Simulation summary

Crystal, Space group, Functional, Result
Ti2CrRu, P4/mmm, DFT-r2SCAN, σ_abs/V for a small spherical nanoparticle in water at λ = 400–700 nm 7.4 μm²/μm³; σ_abs/V for a small spherical nanoparticle in water at λ = 700–1350 nm 5.2 μm²/μm³
CuC₈H₁₆S₄I, I4, DFT-HSE06, calculated band-gap energy 3.91 eV
H₄Li₂Mg, Pbam, DFT-r2SCAN, hole effective mass along the a axis 0.67 m₀; effective mass of holes in the c direction 0.68 m₀; effective hole mass parallel to b 1.8 m₀
Ga₉Pt₂Yb₃, Immm, DFT-r2SCAN, reflectance at 450 nm 57 %; reflectance at 550 nm 59 %; reflectance at 633 nm 59 %; reflectance at 650 nm 59 %
CsK2PuO5, Immm, r2SCAN+U, average Bader volume of Cs 34.8 Å^3; average Bader volume of K 20.1 Å^3; average Bader volume of Pu 12.9 Å^3; average Bader volume of O 16.4 Å^3
CoFePt, P6₃/mmc, DFT-r2SCAN, average Bader volume of Fe 10.1 Å^3; average Bader volume of Co 10.8 Å^3; average Bader volume of Pt 17.7 Å^3
Au₈Nb, I4/mmm, DFT-r2SCAN, unscreened Drude plasma energy 5.42 eV; minimum unscreened plasma energy over polarizations 4.89 eV; −Re(ε)/Im(ε) at a wavelength of 633 nm 0.63; solar absorptance of an opaque sample 32 %; light transmittance τv of a 10 nm layer 29 %; width of the hyperbolic region 0.00 eV
ClH₆N₂Zn, C2/c, r2SCAN+rVV10, number of 3d electrons per zinc atom in filled states 10; DOS-weighted average of E − EF over occupied Zn 3d states -6.33 eV; number of 2p electrons per nitrogen atom in filled states 4.4; DOS-weighted average of E − EF over occupied N 2p states -6.44 eV; number of 1s electrons per hydrogen atom in filled states 0.4; DOS-weighted average of E − EF over occupied H 1s states -7.50 eV
Tl2AuInBr6, P1, r2SCAN+rVV10 shifted to the HSE06 gap, "direct optical absorption onset E_onset at 1 μm⁻¹ 3.12 eV; calculated onset energy in excess of the band gap Eg 0.36 eV; direct optical absorption onset E_onset at 10 μm⁻¹ 3.63 eV; α_dir(589 nm) 0.00 per μm; ideal solar cell efficiency η (thickness L = 0.5 μm, direct absorption) 2.9 %"
Ga₃InPt, P2₁/m, DFT-r2SCAN, Fermi-level DOS including spin-orbit effects 0.27 per eV per atom
AgCu₂Pt, Cmmm, DFT-r2SCAN, calculated band gap in the presence of spin-orbit coupling 0.00 eV
AgRu₂Y₃, P4/mmm, DFT-r2SCAN, ε1 at 633 nm -1.9; imaginary part of the dielectric function at 633 nm 13
aluminum iodate, P6₃, r2SCAN + SOC, valence-band spin-splitting energy 12 meV; conduction-electron spin splitting 11 meV; coefficient α of the linear-in-k spin splitting in the conduction band 0.22 eV Å
Pt₂SnU₂, P4₂/mnm, DFT-r2SCAN, magnetization M 0.02 μB per atom
Ca₂GaSi₂, C2/m, DFT-r2SCAN, calculated band-gap energy 0.00 eV
Fr₂LiCmBr₆, Fm3̄m, r2SCAN+rVV10, density of states effective mass for electrons 18 m₀; CB effective density of states at 300 K 1.9e+21 cm⁻³; E(next same-spin CB) − E(lowest CB) 0.12 eV; separation between the spin-up and spin-down conduction band minima 0.96 eV; hole effective mass 1.8 m₀; mdh* 5.2 m₀